DFT results

Cu2ZnSnSe3S in P1, Li on Zn's site; hybrid DFT (HSE06); E(0/−1) - E_VBM: 0.03 eV; E_CBM - E(0/−1): 0.87 eV
Ba6Te3SeS2 in C2/m, monoclinic, nitrogen-on-sulfur substitution; r²SCAN+rVV10 with HSE06 band edges; E(0/−1) - E_VBM: 1.28 eV; E_CBM - E(0/−1): 1.07 eV